DFT results

At the r2SCAN+rVV10 level, 121Sb Mössbauer spectroscopy of InCdSbTe [R3m] shows an isomer shift (IS) at the Sb site relative to InSb of 0.61 mm/s, an eQV_zz(Sb) of 3.34 mm/s, a Vzz at the Sb nucleus of -7.62 ×10²¹ V/m² and an EFG asymmetry (Sb) of 0.00. According to DFT-r2SCAN, TaNpCa2N5 [Cmc21] has an avg. Bader charge (Ca) of 1.52 e, an avg. Bader charge (Np) of 2.30 e, an avg. Bader charge (Ta) of 2.45 e and an avg. Bader charge (N) of -1.56 e. At the r2SCAN+rVV10 level, TmO2H2Cl [Pnma] (remark: 4f levels left out) shows a pressure coefficient of the band gap dE_g/dP of -1.5 meV/GPa, a computed hydrostatic deformation potential of the gap (dE_g/dlnV) of 0.09 eV, a computed direct-gap volume deformation potential aV of 0.09 eV and a bulk modulus −V(∂P/∂V) of 62.2 GPa. At the DFT-r2SCAN level, La2SrO4 [Pnma] shows an avg. Bader charge (Sr) of 1.58 e, an avg. Bader charge (La) of 2.06 e and an avg. Bader charge (O) of -1.42 e. According to r2SCAN+rVV10, UCsH2Cl8 [P-1] has a spacing between the uppermost valence band and the next one of like spin of 1.00 eV and an absolute energy difference between the majority- and minority-spin VBMs of 1.05 eV. According to DFT-r2SCAN, SnScSr [P4/nmm] has a Vzz at the Sr nucleus of -0.95 ×10²¹ V/m², an EFG asymmetry (Sr) of 0.00, a Sr NQCC (absolute value) of 7.03 MHz, a maximum strontium nuclear quadrupole resonance (NQR) frequency of 1.17 MHz, a Vzz at the Sc nucleus of 0.96 ×10²¹ V/m² and an EFG asymmetry (Sc) of 0.00. At the r2SCAN+rVV10 level, C8H12FeN2O4S [Pmc21] shows a Vzz at the S nucleus of 1.33 ×10²¹ V/m², an EFG asymmetry (S) of 0.62, a S NQCC (absolute value) of 2.22 MHz and a maximum sulfur nuclear quadrupole resonance (NQR) frequency of 1.18 MHz. At the r2SCAN+rVV10 level, LaBa2Te3 [C2/m] shows a 5p-projected electron count per Ba site in the occupied bands of 6.0, a centroid of the occupied Ba 5p PDOS (EF = 0) of -14.62 eV, a 5d-projected electron count per La site in the occupied bands of 2.1, a 4f-projected electron count per La site in the occupied bands of 0.2, a centroid of the occupied La 4f PDOS (EF = 0) of -2.61 eV and a 5s-projected electron count per Te site in the occupied bands of 1.8.